DFT results

formula; system; functional; remark; transition level above valence band of Al0.25Ga0.75N (0/-1) [eV]
N dangling bond back-bonded to two Si with F added, near the interface of Si3N4 with the polar faces of Al0.25Ga0.75N; a-Si3N4, 3.3 Å from interface 1 on metal-polar Al0.25Ga0.75N(0001); DFT-HSE06; "one site in one model; a lower structure may be missing; the passivant doesn't stay bonded at the defect; the defect moves or rebonds away from this site; a nearby site is lower; a lower state of another sort isn't counted; this method missed its lab check"; 1.44